Ru(CH3)F4 adsorbed on Ru(0001) / rev-vdW-DF2 (remark: some starts fell apart, so it may be short-lived) / longest Ru-F bond length within the adsorbate: 2.27 Å